Calculated properties

r2SCAN meta-GGA run on alpha-quartz SiO2 [P3221], C on O's site next to F on O's site (remark: C_O–F_O(0) has rearranged away from the named sites; C_O–F_O(-1) has rearranged away from the named sites) finished: (0/-1) defect level above the top of the valence band = 3.64 eV
r2SCAN meta-GGA run on monoclinic Bi₂Ge₂O₇ [C2/m, #12], (001) surface plane, terminated by a half-occupied layer of Bi over 3 O finished: shift of the outer Bi atoms toward the vacuum, relative to the slab midplane = -0.29 Å
HSE06 hybrid DFT run on 3R-tungsten(IV) sulfide, Ta incorporated on the W sublattice finished: (0/-1) defect level above the top of the valence band = 0.09 eV, (0/-1) defect level below the bottom of the conduction band = 1.51 eV
r2SCAN meta-GGA run on δ′-LiAl₃, (111) surface plane, terminated by LiAl₃ over LiAl₃ finished: surface energy = 0.81 J m-2